DFT results

| Formula | Space group | System | Method | Remark | Result |
|---|---|---|---|---|---|
| Cl$_{4}$CuGa | I-4 | - | PBEsol | doubtful: two programs disagree under PBEsol | hole mass (harmonic mean over directions) 4.224 m_e; Poisson's ratio (Hill average) 0.172 |
| Ga7P2As3Sb2 | R3m | - | HISS | - | volume 23.3 Å³ per atom |
| BeCdSeTe | Pmm2 | +1% (100) biaxial strain | optPBE-vdW | without LO-TO splitting | top optical phonon 438 cm⁻¹ |
| AgCu$_{3}$In$_{2}$ | P1 | - | r²SCAN | - | volume 16.0 Å³ per atom |
| Mn$_{2}$CdNAs | Cmcm, No. 63 | - | PBEsol+DMFT | - | largest lasting moment of a d shell in the paramagnet 1.899 μB; largest instantaneous moment of a d shell 2.679 μB; mass enhancement of the quasiparticles 4.106 |
| Be$_{4}$C$_{3}$N$_{8}$Si | C2 | - | PBEsol | - | mean electron mass 1.21 electron masses |
| ScZrSnN | P63mc | - | optB88-vdW | doubtful: it includes the strain energy of another functional's geometry | energy of formation -1.33 eV per atom |
| ordered PbSnS$_{1.5}$Se$_{0.5}$ | R3m | - | PBEsol | without LO-TO splitting | top optical phonon 230 cm⁻¹ |
| AgRh$_{2}$Sc | P4/mmm | - | r²SCAN | - | density 9.516 g/cm³; mean distance to the nearest neighbour 2.780 Å; lattice constant a 4.058 Å; lattice constant c 3.800 Å; mean distance from the Ag site to its 12 nearest neighbours 2.810 Å |
| Ge$_{2}$PbTe$_{3}$ | Cm | -1% (001) biaxial strain | r²SCAN | - | lowest optical phonon at the zone centre (negative if imaginary) 46.29 cm⁻¹ |
| Cd4SnTe5 | R3m | - | MACE-MPA-0+D3(BJ) (machine-learned potential) | - | volume 37.1 Å³ per atom |
| Sr2Au | Pnnm | - | HSE06 | - | density of states within about 0.2 eV of the Fermi level 0.550 states/eV per atom; shear modulus (Hill average) 10.56 GPa; Young's modulus (Hill average) 27.12 GPa; Poisson's ratio (Hill average) 0.283; longitudinal speed of sound in a polycrystal 2.689 km/s; transverse speed of sound in a polycrystal 1.478 km/s |
| La$_{2}$NiZn | Amm2 | 6 GPa | OFR2 | - | density of states within about 0.2 eV of the Fermi level 0.987 states/eV per atom; mean Fermi velocity 2.595 10⁵ m/s |
| CuHg2GaS4 | I-4 | - | PET-OMat-S (machine-learned potential) | - | lowest optical phonon at the zone centre (negative if imaginary) 39.36 cm⁻¹; mean lattice thermal conductivity at 300 K 1.275 W/(m K); lattice thermal conductivity across the c axis at 300 K 1.320 W/(m K); lattice thermal conductivity along the c axis at 300 K 1.186 W/(m K); mean lattice thermal conductivity at 300 K with a single isotope of each element 1.279 W/(m K) |
| CN$_{2}$Zr$_{4}$ | I-4m2 | - | HSE06 | - | density of states within about 0.2 eV of the Fermi level 0.499 states/eV per atom |
| CaMgSbH | P4/nmm | - | LDA+SOC | - | volume 19.4 Å³ per atom |